AlY3Te6 in #148, fixed Sc3AlTe6 cell by HSE06 → calculated band gap 0.62 eV
MoMg2N3 in #15 by r2SCAN → density of states within about 0.4 eV of the Fermi level 0.163 states/eV per atom
Zn3Ti2Zr in #123 by PBEsol → lattice constant a 3.153 Å, lattice constant c 9.549 Å, density 6.701 g/cm³, mean distance to the nearest neighbour 2.707 Å
Al2CdMn in #139 by PBEsol → formation energy 0.01 eV per atom
WMoZrO8 in #8, +1.5% uniaxial deformation along [010], cell otherwise fixed by HSE06 → calculated smallest direct gap 4.194 eV
Pb2CoMn3V2 in #160 by r2SCAN → shear modulus (Hill average) 82.32 GPa, Young's modulus (Hill average) 217.0 GPa, elastic constant C11 311.4 GPa, elastic constant C12 143.5 GPa, elastic constant C13 140.3 GPa, elastic constant C33 316.8 GPa
IrOsLa2Si4 in #38 by r2SCAN → volume 19.1 Å³ per atom
Hg2Zn3MgTe6 in #5, under biaxial strain of -0.8% in the (001) plane by PBEsol → hole mass (harmonic mean over directions) 0.151 m_e, energy relative to the unstrained cell 0.656 meV/atom, mean in-plane stress, positive in tension -0.408 GPa
Hg4BeTe5 in #82, under biaxial strain of +0.8% in the (001) plane by r2SCAN → calculated band gap 0.21 eV
W4CuAgGa2 in Pm by PBEsol → volume 15.3 Å³ per atom
Nb2Mg3O8 in #12 by TASK → onset of strong absorption (10 per μm) 5.751 eV, reflectance at 589 nm 9.535 %, refractive index at 589 nm 1.893, extinction coefficient at 589 nm 0.000, refractive index at 193 nm 2.563, extinction coefficient at 193 nm 1.033
Ag2Cu3CoSn2 in Pm by MS1 (remark: doubtful: it includes the strain energy of another functional's geometry) → formation energy 0.09 eV per atom